fourth first-order saddle point for hydrolytic rupture of the Si-Ge bond of the Si(OH)3-Ge(GeH3)3 cluster (a model of SiGe) in aqueous solution, 3 further explicit waters, in pure water, associative path; at this point: H transfer by ωB97M-V/SMD//B3LYP-D4 => net atomic charge of the silicon centre from intrinsic atomic orbitals 1.96 e, leaving-germanium IAO charge -0.31 e
transition state 3 for the OH⁻-mediated scission of the Si–Si bond in SiH2(SiH3)–SiH3 (model cluster for Si) in water, 4 further explicit waters, etchant at 1 mol/L, associative path; at this point: H transfer by ωB97M-V/SMD//B3LYP-D4 => net atomic charge of the silicon centre from intrinsic atomic orbitals 0.85 e, leaving-silicon IAO charge -0.01 e
third transition state in the aqueous cleavage of the Si-Si bond of Si(OH)3-SiH(SiH3)2 (a cluster model of silicon) by water, 3 further explicit waters, in pure water, associative path; at this point: H transfer by ωB97M-V/SMD//B3LYP-D4 => net atomic charge of the silicon centre from intrinsic atomic orbitals 1.96 e, leaving-silicon IAO charge -0.32 e
third transition state for cleavage of the Si-Ge bond of SiH3-GeH3, a cluster model of SiGe, by OH⁻ in the presence of N(CH3)4⁺ in aqueous solution, 3 further explicit waters, etchant at 1 mol/L, its parts already together, associative path; at this point: H transfer by ωB97M-V/SMD//B3LYP-D4 => net atomic charge of the silicon centre from intrinsic atomic orbitals 0.99 e, leaving-germanium IAO charge -0.12 e
second transition state in the aqueous cleavage of the Si-Si bond of Si(OH)-Si at a corner of a ten-atom cage cut from silicon and capped with H, as on a (111) face (a cluster model of silicon) by water (helped by NH3), 3 further explicit waters, etchant at 1 mol/L, direct path with no adduct; at this point: H transfer by ωB97M-V/SMD//B3LYP-D4 => net atomic charge of the silicon centre from intrinsic atomic orbitals 1.08 e, leaving-silicon IAO charge -0.10 e
second intermediate in the HF2⁻-mediated aqueous cleavage of the Si-Si bond of the silicon model cluster Si(SiH3)(OH)2-SiH3, 6 further explicit waters, etchant at 1 mol/L, associative path; at this point: with the bond broken and a new group on the center by ωB97M-V/SMD//B3LYP-D4 => net atomic charge of the silicon centre from intrinsic atomic orbitals 1.58 e, leaving-silicon IAO charge -0.23 e, bond order (Wiberg) of the new Si–F linkage 0.60
second intermediate in the NH2O⁻-mediated aqueous cleavage of the Si-Si bond of the silicon model cluster SiH(SiH3)(OH)-SiH3, 3 further explicit waters, etchant at 1 mol/L, associative path; at this point: with the bond broken and a new group on the center by ωB97M-V/SMD//B3LYP-D4 => net atomic charge of the silicon centre from intrinsic atomic orbitals 1.20 e, leaving-silicon IAO charge -0.25 e
the intermediate in the aqueous cleavage of the Si-Ge bond of Si(GeH3)(OH)2-GeH3 (a cluster model of SiGe) by water, 1 further explicit water, in pure water, direct path with no adduct; at this point: with the bond broken and a new group on the center by ωB97M-V/SMD//B3LYP-D4 => net atomic charge of the silicon centre from intrinsic atomic orbitals 1.58 e, leaving-germanium IAO charge -0.33 e
third transition state in the aqueous cleavage of the Si-Si bond of SiH2(NH2)-SiH3 (a cluster model of silicon-rich nitride) by water, 3 further explicit waters, in pure water, associative path; at this point: H transfer by ωB97M-V/SMD//B3LYP-D4 => net atomic charge of the silicon centre from intrinsic atomic orbitals 1.31 e, leaving-silicon IAO charge -0.06 e
second reaction intermediate of aqueous-phase cleavage of SiH(OH)2-GeH3, a SiGe cluster model, at the Si-Ge bond by HF accompanied by H3O⁺, 3 further explicit waters, etchant at 1 mol/L, its parts already together, associative path; at this point: with the bond broken and a new group on the center by ωB97M-V/SMD//B3LYP-D4 => net atomic charge of the silicon centre from intrinsic atomic orbitals 1.76 e, leaving-germanium IAO charge -0.27 e, bond order (Wiberg) of the new Si–F linkage 0.63
second transition state in the aqueous oxidation of the Si-Si bond of Si(SiH3)3-SiH3 (a cluster model of silicon) by H2O2 with HF, 3 further explicit waters, etchant at 1 mol/L, its parts already together, multistep oxidation; at this point: Si-Si breaks by ωB97M-V/SMD//B3LYP-D4 => net atomic charge of the silicon centre from intrinsic atomic orbitals -0.52 e, leaving-silicon IAO charge 1.08 e